1. HfSnPtS6 [P3m1]: HSE06 mean electron mass 0.52 electron masses
2. La3CuO6 [P2/m]: MS-PBEl (remark: doubtful) mean electron mass 1.89 electron masses
3. Al4BAs5 [R3m]: LDA mean electron mass 0.12 electron masses
4. MgZnCdSe2Te [P1]: PBEsol mean electron mass 0.11 electron masses
5. Ga7NAs6 [I-4m2]: r2SCAN mean electron mass 0.05 electron masses
6. CaCdO2 [P3_121]: r2SCAN+rVV10 mean electron mass 0.38 electron masses
7. BeAg2SiSe4 [I-4]: r2SCAN mean electron mass 0.17 electron masses
8. CsRb2Ir3Se6 [Cm]: optB88-vdW (remark: doubtful) mean electron mass 0.35 electron masses
9. Cs2Ca2AsP [P4mm]: mBEEF mean electron mass 0.60 electron masses
10. diindium pentatelluride(I): r2SCAN+rVV10 mean electron mass 0.32 electron masses
11. InB3N4 [P-43m]: LAK mean electron mass 0.77 electron masses
12. Hf3S5Se [Cm]: r2SCAN+D3(BJ) (remark: doubtful) mean electron mass 0.60 electron masses
13. ordered Hg0.5Zn0.5Se [I-42d]: r2SCAN+SOC mean electron mass 0.04 electron masses
14. Ag2POF5 [Imm2]: HSE06 mean electron mass 0.60 electron masses
15. PSeCl [P2_1/m]: TASK mean electron mass 0.58 electron masses
16. ordered AlP0.125As0.625Sb0.25 [R3m]: r2SCAN mean electron mass 0.35 electron masses
17. Cu2HgSiS2Se2 [Fmm2]: r2SCAN mean electron mass 0.14 electron masses
18. ordered Cs1.5Rb0.5AuAs0.5P0.5 [Pm]: r2SCAN+D3(BJ) mean electron mass 0.42 electron masses
19. NaLi2BiI6 [R3]: PBEsol (remark: doubtful) mean electron mass 0.78 electron masses
20. Cd3HgS2Te2 [R3m]: HSE06 mean electron mass 0.09 electron masses
21. K5H4F [Immm]: HLE17 mean electron mass 0.78 electron masses
22. RuBiSe [P2_1/c]: r2SCAN mean electron mass 0.49 electron masses
23. LiLaNI [R3m]: r2SCAN (remark: doubtful) mean electron mass 0.88 electron masses
24. Sr3NiO4 [R-3c]: PBEsol mean electron mass 2.83 electron masses